| formula | space group | case | functional | average of the two in-plane principal stresses (tension taken as positive) [GPa] |
|---|---|---|---|---|
| CrMoN2 | Cm | (100) in-plane biaxial strain of +2.4% | GGA-PBEsol | 16.21 |